Calculated properties

compound  symmetry  case  functional  remark  quadrupole coupling constant e²qQ/h of ⁷⁵As [MHz]  N↑ − N↓ in the atom's Voronoi cell [electrons]
zinc-blende GaAs  #216  complex of a Ga-site vacancy and the H interstitial, charge -1, spin 1/2, about Cs symmetry, nucleus: As with 4 Ga at 2.45 to 2.49 Å, 4.16 Å from the atom with the most spin, mean of 2 alike  DD-PBE0 on HSE06 geometries  probably depends on the cell's size  13.3  0.039